With r²SCAN, we obtain for interstitial Ag in amorphous Ta2N (relaxed from the largest voids, site-averaged) (remark: this method missed its lab check; a learned potential made the glass; other atoms move most in some hops; an estimate, as the glass settled further at some sites; single hops understate the barrier to diffusion) a solution energy at the easiest hop's saddle (against bulk Ag) of 3.47 eV.

Calculations on interstitial Al in amorphous TaN (relaxed from the largest voids, site-averaged) with RPBE on r2SCAN geometries (remark: the same calculation in r2SCAN missed its lab check; a learned potential made the glass; some hops end in hardly any well; some hops don't start from their lowest state; an estimate, as the glass settled further at some sites; single hops understate the barrier to diffusion) yield a solution energy at the easiest hop's saddle (against bulk Al) of 1.91 eV.

With PBEsol on r2SCAN geometries, we obtain for an extra Pd atom in amorphous Cu50Zr50 (relaxed from the largest voids, mean over sites) (remark: not checked against measurements; a learned potential made the glass; other atoms move most in some hops) a solution energy at the easiest hop's saddle (against bulk Pd) of -0.06 eV.

Calculations on interstitial Si in amorphous W2C (relaxed from the largest voids, site-averaged) with r²SCAN (remark: this method missed its lab check; a learned potential made the glass; an estimate, as the glass settled further at some sites; the glass settled further at some sites; other atoms move most in some hops; single hops understate the barrier to diffusion) yield a solution energy at the easiest hop's saddle (against bulk Si) of 2.29 eV.

Calculations on interstitial Mg in amorphous TaC (relaxed from the largest voids, site-averaged) with r²SCAN (remark: this method missed its lab check; a learned potential made the glass; an estimate, as the glass settled further at some sites; the glass settled further at some sites; other atoms move most in some hops; single hops understate the barrier to diffusion) yield a solution energy at the easiest hop's saddle (against bulk Mg) of 1.43 eV.

Calculations on an extra Y atom in amorphous TaN (relaxed from the largest voids, mean over sites) with RPBE on r2SCAN geometries (remark: the same calculation in r2SCAN missed its lab check; a learned potential made the glass; an estimate, as the glass settled further at some sites; single hops understate the barrier to diffusion) yield a solution energy at the easiest hop's saddle (against bulk Y) of 1.87 eV.

With PBEsol on r2SCAN geometries, we obtain for interstitial Al in amorphous NbN (relaxed from the largest voids, site-averaged) (remark: the same calculation in r2SCAN missed its lab check; a learned potential made the glass; an estimate, as the glass settled further at some sites; the glass settled further at some sites; single hops understate the barrier to diffusion) a solution energy at the easiest hop's saddle (against bulk Al) of 1.33 eV.

With PBEsol on r2SCAN geometries, we obtain for an extra Pt atom in amorphous TaN (relaxed from the largest voids, mean over sites) (remark: the same calculation in r2SCAN missed its lab check; a learned potential made the glass; other atoms move most in some hops; an estimate, as the glass settled further at some sites; single hops understate the barrier to diffusion) a solution energy at the easiest hop's saddle (against bulk Pt) of 2.35 eV.

Calculations on interstitial Rh in amorphous Ru46W28N26 (relaxed from the largest voids, site-averaged) with RPBE on r2SCAN geometries (remark: the same calculation in r2SCAN missed its lab check; a learned potential made the glass; the glass settled further at some sites; an estimate, as the glass settled further at some sites; single hops understate the barrier to diffusion) yield a solution energy at the easiest hop's saddle (against bulk Rh) of 1.86 eV.

With r²SCAN, we obtain for interstitial Si in amorphous Ta36Si14N50 (relaxed from the largest voids, site-averaged) (remark: this method missed its lab check; a learned potential made the glass; some hops don't start from their lowest state; the glass settled further at some sites; an estimate, as the glass settled further at some sites; single hops understate the barrier to diffusion) a solution energy at the easiest hop's saddle (against bulk Si) of 1.94 eV.

Calculations on interstitial Pt in amorphous Ta50C25N25 (relaxed from the largest voids, site-averaged) with r²SCAN (remark: this method missed its lab check; a learned potential made the glass; other atoms move most in some hops; the glass settled further at some sites; an estimate, as the glass settled further at some sites; single hops understate the barrier to diffusion) yield a solution energy at the easiest hop's saddle (against bulk Pt) of 2.01 eV.

Calculations on an extra Zn atom in amorphous Ru72B28 (relaxed from the largest voids, mean over sites) with r²SCAN (remark: not checked against measurements; a learned potential made the glass; some hops end in hardly any well) yield a solution energy at the easiest hop's saddle (against bulk Zn) of 2.21 eV.

With RPBE on r2SCAN geometries, we obtain for interstitial Li in amorphous Ni60Nb40 (relaxed from the largest voids, site-averaged) (remark: not checked against measurements; a learned potential made the glass; some hops don't start from their lowest state) a solution energy at the easiest hop's saddle (against bulk Li) of 1.82 eV.

With RPBE on r2SCAN geometries, we obtain for interstitial Ge in amorphous Ti37Al27C36 (relaxed from the largest voids, site-averaged) (remark: the same calculation in r2SCAN missed its lab check; a learned potential made the glass; other atoms move most in some hops; an estimate, as the glass settled further at some sites; single hops understate the barrier to diffusion) a solution energy at the easiest hop's saddle (against bulk Ge) of 1.47 eV.

Calculations on an extra Au atom in amorphous Ta4N5 (relaxed from the largest voids, mean over sites) with PBEsol on r2SCAN geometries (remark: the same calculation in r2SCAN missed its lab check; a learned potential made the glass; an estimate, as the glass settled further at some sites; single hops understate the barrier to diffusion) yield a solution energy at the easiest hop's saddle (against bulk Au) of 2.97 eV.

Calculations on interstitial Ti in amorphous NbN (relaxed from the largest voids, site-averaged) with RPBE on r2SCAN geometries (remark: the same calculation in r2SCAN missed its lab check; a learned potential made the glass; some hops end in hardly any well; an estimate, as the glass settled further at some sites; the glass settled further at some sites; single hops understate the barrier to diffusion) yield a solution energy at the easiest hop's saddle (against bulk Ti) of 0.22 eV.